A Rh atom occupying a Mg lattice site in tetragonal magnesium fluoride was studied in r²SCAN with HSE06 band edges (remark: a further charge may be stable), where its lowest stable charge equals -1 e.